## C6H3F3 (space group No. 15), at 3 GPa
HSE06+D3(BJ) results
remark: without LO-TO splitting
highest-frequency Γ mode without LO–TO splitting: 3303 1/cm

## SnPb2S2Te (space group No. 156)
PET-MAD-S 1.6 (machine-learned potential) results
remark: without LO-TO splitting
highest-frequency Γ mode without LO–TO splitting: 217 1/cm

## Pb3Nb2TiO9 (space group P-3m1)
GGA-PBEsol results
remark: without LO-TO splitting
highest-frequency Γ mode without LO–TO splitting: 702 1/cm

## V5MnFe4 (space group P4/mmm)
SevenNet-l3i5 (machine-learned potential) results
remark: without LO-TO splitting
highest-frequency Γ mode without LO–TO splitting: 281 1/cm

## Ta3Mg2O8 (space group No. 12)
MACE-MPA-0 (machine-learned potential) results
remark: without LO-TO splitting
highest-frequency Γ mode without LO–TO splitting: 679 1/cm

## Co2PtCu4Al3 (space group P3m1)
MACE-MPA-0 (machine-learned potential) results
remark: without LO-TO splitting
highest-frequency Γ mode without LO–TO splitting: 361 1/cm

## CuNiAsO (space group No. 129)
PET-OMAD-S (machine-learned potential) results
remark: without LO-TO splitting
highest-frequency Γ mode without LO–TO splitting: 563 1/cm

## Gd2ScO2 (space group I4/mmm)
PET-OMat-S (machine-learned potential) results
remark: without LO-TO splitting
highest-frequency Γ mode without LO–TO splitting: 480 1/cm

## Sn2CdNiU2 (space group No. 187)
PET-OMat-S (machine-learned potential) results
remark: without LO-TO splitting
highest-frequency Γ mode without LO–TO splitting: 164 1/cm

## CaSbNO2 (space group No. 140)
PET-OMat-S (machine-learned potential) results
remark: without LO-TO splitting
highest-frequency Γ mode without LO–TO splitting: 821 1/cm

## NiPtPdMn (space group No. 47)
PET-OMat-S (machine-learned potential) results
remark: without LO-TO splitting
highest-frequency Γ mode without LO–TO splitting: 233 1/cm

## Mo5Al2C2N (space group R-3m)
PET-OMat-S (machine-learned potential) results
remark: without LO-TO splitting
highest-frequency Γ mode without LO–TO splitting: 639 1/cm

## C8H6F3NO (space group No. 2), at 1.5 GPa
rVV10 results
remark: without LO-TO splitting
highest-frequency Γ mode without LO–TO splitting: 3328 1/cm

## PdTe2Br6 (space group No. 2)
rVV10 results
remark: without LO-TO splitting
highest-frequency Γ mode without LO–TO splitting: 244 1/cm

## WSrBa2S6 (space group No. 12)
SG4 results
remark: without LO-TO splitting
highest-frequency Γ mode without LO–TO splitting: 422 1/cm

## CsLiZnTe2 (space group I-4m2)
GGA-PBEsol results
remark: without LO-TO splitting
highest-frequency Γ mode without LO–TO splitting: 331 1/cm

## Zr4GeC2Se (space group No. 187)
MACE-MPA-0 (machine-learned potential) results
remark: without LO-TO splitting
highest-frequency Γ mode without LO–TO splitting: 458 1/cm

## YFeC2 (space group P4/nmm)
r²SCAN results
remark: doubtful; without LO-TO splitting
highest-frequency Γ mode without LO–TO splitting: 1195 1/cm

## PtTaSi (space group No. 63)
PET-OMat-S (machine-learned potential) results
remark: without LO-TO splitting
highest-frequency Γ mode without LO–TO splitting: 396 1/cm

## C12H6Se6 (space group C2/c)
PET-OMat-S+D3(BJ) (machine-learned potential) results
remark: doubtful: it relaxed to a cell whose proportions differ from the given one's by over 8%; without LO-TO splitting
highest-frequency Γ mode without LO–TO splitting: 3150 1/cm

## CdPb5Se3S3 (space group No. 123)
GGA-PBEsol results
remark: without LO-TO splitting
highest-frequency Γ mode without LO–TO splitting: 196 1/cm

## CuCdAs (space group No. 109)
MACE-MPA-0 (machine-learned potential) results
remark: without LO-TO splitting
highest-frequency Γ mode without LO–TO splitting: 211 1/cm

## NbTaN2 (space group No. 7)
PET-MAD-S 1.6 (machine-learned potential) results
remark: without LO-TO splitting
highest-frequency Γ mode without LO–TO splitting: 591 1/cm

## Zn2HgBeSe4 (space group No. 160)
PET-OMAD-S (machine-learned potential) results
remark: without LO-TO splitting
highest-frequency Γ mode without LO–TO splitting: 516 1/cm

## In4Sc5Ge (space group No. 123)
PET-OMAD-S (machine-learned potential) results
remark: without LO-TO splitting
highest-frequency Γ mode without LO–TO splitting: 227 1/cm

## BaCsP (space group No. 129)
LDA results
remark: without LO-TO splitting
highest-frequency Γ mode without LO–TO splitting: 214 1/cm

## Sn2Rb2O3 (space group No. 166)
GGA-PBEsol results
remark: without LO-TO splitting
highest-frequency Γ mode without LO–TO splitting: 674 1/cm

## Sn3SeTe2 (space group P-3m1)
PET-OMAD-S (machine-learned potential) results
remark: without LO-TO splitting
highest-frequency Γ mode without LO–TO splitting: 136 1/cm

## CdBa2As2 (space group No. 72)
PET-OMAD-S (machine-learned potential) results
remark: without LO-TO splitting
highest-frequency Γ mode without LO–TO splitting: 178 1/cm

## TiSiP (space group No. 129)
GGA-PBEsol results
remark: without LO-TO splitting
highest-frequency Γ mode without LO–TO splitting: 462 1/cm

## CuAg6 (space group No. 148)
HSE results
remark: without LO-TO splitting
highest-frequency Γ mode without LO–TO splitting: 156 1/cm

## HfPd2In (space group P4/mmm), +1.6% biaxial strain in the (001) plane, other dimensions held
r²SCAN results
remark: without LO-TO splitting
highest-frequency Γ mode without LO–TO splitting: 158 1/cm